At the r²SCAN level, Ba2RuO3 (space group Immm) shows a Ba 5p electron count per atom (filled states) of 5.9, a band center ε_5p − E_VBM of occupied Ba states of -12.80 eV, a Ru 4d electron count per atom (filled states) of 6.5, a band center ε_4d − E_VBM of occupied Ru states of -2.61 eV, an O 2p electron count per atom (filled states) of 5.1 and a band center ε_2p − E_VBM of occupied O states of -3.95 eV.

At the r²SCAN+rVV10 level, Al₂AmTe₄ (space group P4/nbm) shows an Al 3p electron count per atom (filled states) of 1.8, an Am 6d electron count per atom (filled states) of 1.5, an Am 5f electron count per atom (filled states) of 7.0, a band center ε_5f − E_VBM of occupied Am states of -0.21 eV, a Te 5s electron count per atom (filled states) of 1.7 and a band center ε_5s − E_VBM of occupied Te states of -11.87 eV.

According to r²SCAN, Bi5Os2O12 (space group C2/m) has a Bi 6s electron count per atom (filled states) of 1.8, a band center ε_6s − E_VBM of occupied Bi states of -9.69 eV, a Bi 6p electron count per atom (filled states) of 1.3, a band center ε_6p − E_VBM of occupied Bi states of -5.23 eV, an Os 5d electron count per atom (filled states) of 5.6 and a band center ε_5d − E_VBM of occupied Os states of -4.74 eV.

At the r²SCAN level, Sc12Fe6Ga (space group Im-3) shows a Ga 4p electron count per atom (filled states) of 3.0 and an EF-referenced center of mass of the occupied Ga 4p partial DOS of -1.75 eV.

At the r²SCAN level, La2RuAl (space group P63cm) shows an Al 3p electron count per atom (filled states) of 2.0 and an EF-referenced center of mass of the occupied Al 3p partial DOS of -1.81 eV.

At the r²SCAN level, La2Pd6P3 (space group P-62m) shows a P 3p electron count per atom (filled states) of 3.6 and an EF-referenced center of mass of the occupied P 3p partial DOS of -4.30 eV.

According to r²SCAN, Hf₂Pd₉Sb (space group P4/mmm) has a Hf 5d electron count per atom (filled states) of 2.7, an EF-referenced center of mass of the occupied Hf 5d partial DOS of -3.61 eV, a Pd 4d electron count per atom (filled states) of 9.3, an EF-referenced center of mass of the occupied Pd 4d partial DOS of -3.46 eV, a Sb 5s electron count per atom (filled states) of 1.6 and an EF-referenced center of mass of the occupied Sb 5s partial DOS of -10.06 eV.

According to r²SCAN, Ta₄SnC₂As (space group P6̄m2) has a C 2p electron count per atom (filled states) of 3.3, an EF-referenced center of mass of the occupied C 2p partial DOS of -5.31 eV, an As 4s electron count per atom (filled states) of 1.5, an EF-referenced center of mass of the occupied As 4s partial DOS of -12.34 eV, an As 4p electron count per atom (filled states) of 3.7 and an EF-referenced center of mass of the occupied As 4p partial DOS of -4.41 eV.

According to r²SCAN, PtBiAs (space group P2₁3) has a Pt 5d electron count per atom (filled states) of 8.8, an EF-referenced center of mass of the occupied Pt 5d partial DOS of -3.84 eV, a Bi 6s electron count per atom (filled states) of 1.8, an EF-referenced center of mass of the occupied Bi 6s partial DOS of -11.04 eV, a Bi 6p electron count per atom (filled states) of 3.0 and an EF-referenced center of mass of the occupied Bi 6p partial DOS of -3.32 eV.

At the r²SCAN+U level, Rb₂CuNiO₄ (space group Fdd2) shows a Rb 4p electron count per atom (filled states) of 6.0, a band center ε_4p − E_VBM of occupied Rb states of -10.43 eV, a Cu 3d electron count per atom (filled states) of 9.0, a band center ε_3d − E_VBM of occupied Cu states of -4.47 eV, a Ni 3d electron count per atom (filled states) of 8.0 and a band center ε_3d − E_VBM of occupied Ni states of -3.42 eV.

At the r²SCAN level, Mg₃Pd₂Ag₂ (space group C2/m) shows a Pd 4d electron count per atom (filled states) of 9.7, an EF-referenced center of mass of the occupied Pd 4d partial DOS of -3.07 eV, an Ag 4d electron count per atom (filled states) of 9.9 and an EF-referenced center of mass of the occupied Ag 4d partial DOS of -5.17 eV.

At the r²SCAN+rVV10 level, C37H28O4 (space group I-4) shows a C 2p electron count per atom (filled states) of 2.8, a band center ε_2p − E_VBM of occupied C states of -4.77 eV, a H 1s electron count per atom (filled states) of 0.7, a band center ε_1s − E_VBM of occupied H states of -6.18 eV, an O 2p electron count per atom (filled states) of 4.2 and a band center ε_2p − E_VBM of occupied O states of -4.79 eV.